DFT results

Q: What does r2SCAN+SOC give for C6H4Br2 (space group P21/c)?
A: The spin-orbit-induced spin splitting in the valence band is 0.00 meV, the spin-splitting parameter α of the valence band is 0.00 eV Å, the SOC-induced conduction-band spin splitting is 0.00 meV and the conduction band spin splitting parameter α_c is 0.00 eV Å.

Q: What does r2SCAN give for monoclinic Ni2Rh4IrPt2 (space group C2/m, #12)?
A: The density of states at the Fermi energy is 1.15 per eV per atom.

Task: estimate the r2SCAN result for hexagonal Sc3PdAl3Ge2 (space group P-62m, #189).
Answer: mean atomic volume 17.5 Å³/atom

Q: What does HSE06 give for monoclinic Na4SnSi2Se6 (space group C2, #5)?
A: The calculated smallest direct band-gap energy E_g,dir is 2.44 eV, the calculated E_g (with SOC) is 2.21 eV and the calculated spin-orbit-corrected direct band-gap energy is 2.41 eV.